First-principles data

According to r²SCAN, intermetallic AcPd2Al5 (100) [Immm] has a surface energy per unit area of 1.33 J m-2. At the r²SCAN level, hafnium zinc carbide (Hf3ZnC2) [P6_3/mmc] shows a heat of formation of -0.80 eV/atom. According to the study of a defect (r²SCAN+rVV10, against HSE06's band edges), a vanadium-for-Cd substitution in cadmium zinc telluride (Cd2ZnTe3) [Cc] has a defect formation enthalpy at mid-gap EF under the growth conditions most favourable to the defect of 1.16 eV and a defect formation energy E_f (most stable site, EF at mid-gap, growth conditions favoring the defect) of 1.16 eV. At the PBEsol level, tantalum nitride (TaN) [P-62m] shows a calculated bandgap of 0.00 eV. Experimentally, it has a band gap of 0 eV (ε, hexagonal, a metal, no gap). According to RPBE, the (001) surface of ZrTaN [P4/nmm] has a H adsorption energy (RPBE) of 0.35 eV, an O adsorption energy (RPBE) of -0.01 eV and a DFT-RPBE ΔΔE_ads(H − O) of 0.36 eV. At the r²SCAN+D4 level, platinum sulfide (Pt2S3) [R-3m] shows an elongation of the Wulff polyhedron of 1, a particle flatness (Wulff model) of 5.87, a dominant facet family's share of the equilibrium crystal shape (ECS) area of 74 %, an average surface energy of the equilibrium crystal shape of 0.41 J m-2, a 5 nm particle formation energy of -0.307 eV/atom and a Wulff crystal sphericity of 0.58. According to r²SCAN+rVV10, defect chalcopyrite Al2HgSe4 (101) (remark: may be polar) has a surface energy per unit area of 0.56 J m-2. At the r²SCAN level, WC-type HfS (0001) [P-6m2] shows a surface energy per unit area of 1.77 J m-2. According to vdW-DF3-opt2, the (0001) surface of Pb2Bi2Te5 [P-3m1] has a surface energy per unit area of 0.18 J m-2. At the r²SCAN level, Hf2TiN3 [P63mc] shows a net magnetization of 0.00 μB/atom. According to r²SCAN, gadolinium bismuth scandium oxide (Gd15Bi16ScO48) [R3] has a volume of 15.7 Å³ per atom. According to r²SCAN, yttrium chromium molybdenum oxide (Y36CrMo5O72) [P-1] has a heat of formation of -3.53 eV/atom.